DFT results

| formula | symmetry | system | theory | calculated minimum direct energy gap [eV] |
|---|---|---|---|---|
| SnSi3Ge4 | Amm2 | - | HSE06 | 0.689 |
| MoSeTe | - | 2D slab | HSE06 | 1.762 |